First-principles data

PBEsol ΔSCF on r2SCAN+rVV10 geometries gives a surface Cu atom (bonded to 9 Cu, and to O of the adsorbate; 0.1 Å above the adsorbate-free surface's top heavy atom; one of 2 alike) beside intact adsorbed Hf(OMe)4 on adsorbate-free Cu(111) (coverage 1.14 × 10¹⁴ cm⁻²) (remark: its lab check passed, but had no case like this) a Cu 2p3/2 core-level binding energy (CLBE, Fermi-level reference, aligned to one measured peak) of 932.42 eV and a Cu 2p3/2 core-level shift with respect to the substrate line of -0.39 eV.

r2SCAN+rVV10 predicts that RuCp2 adsorbed on Si(111), with one H on each top Si atom (associative (non-dissociative) adsorption at 0.87 nm⁻²) (remark: not checked against measurements) has an energy of adsorption, negative when adsorption is favorable of -0.39 eV.